Computed values

Calculations on an ultrathin sheet of SnGeBi4Te8 (P2/m, no. 10) (1L) with r2SCAN+rVV10 yield a formation energy of -0.2 eV/atom.
With DFT (LDA), we obtain for the germania (110) surface (C2/m, no. 12) (11.3 Å thick film) (remark: doubtful: it includes the strain energy of another functional's geometry) a surface energy of 2.1 J/m2.
Calculations on La2Pd3TiGe4 (P-4m2) with DFT-PBEsol yield a density of states within about 0.4 eV of the Fermi level of 0.505 states/eV per atom.
With mBEEF, we obtain for the VW3 (110) surface (Fm-3m, no. 225) (6.6 Å thick film) a work function of 4.9 eV.
Calculations on Ga3AlAs4 (Fmm2, no. 42) with PET-OMat-S (machine-learned potential) yield a volume of 24 Å³/atom.
Calculations on substitutional lithium on the cadmium site (site 2 of 2) in CdZnSeTe (Pm, no. 6) (1-in-8 replacement) with hybrid DFT (HSE06) yield a calculated widest gap near the Fermi level of 1.615 eV and a calculated gap between filled and empty levels of 0.000 eV.
Calculations on Ta2Ni3Rh (Amm2) with optPBE-vdW yield a calculated band gap of 0.0 eV.
With DFT-PBEsol, we obtain for Mn2Co4PbSb (P4/mmm, no. 123) a magnetic moment of 1.4 μB/atom.
Calculations on HfIrIn (P-62m, no. 189) with PET-MAD-S 1.6 (machine-learned potential) yield a volume of 18 Å³/atom.
With DFT (r2SCAN), we obtain for the (100) surface of TlHfS2F (P21/m) (15.0 Å film) a surface energy of 0.2 J/m2.
With vdW-DF-cx, we obtain for the barium hexafluorotitanate (11-20) surface (R-3m, no. 166) (7.4 Å thick film) (remark: doubtful: it includes the strain energy of another functional's geometry) a surface energy of 0.4 J/m2.
With DFT (LDA), we obtain for In2Al3P4Sb (R3m) (remark: doubtful: it includes the strain energy of another functional's geometry) a formation energy of -0.3 eV/atom.